Computed values

compound  system  functional  average O–Ga bond length (3 bonds of the defect O, 64-site supercell, single k-point) [Å]
GaAs  nearest-neighbor O_As–Cu_Ga pair, charge -1, C3v symmetry  HSE06 at r²SCAN's lattice  2.010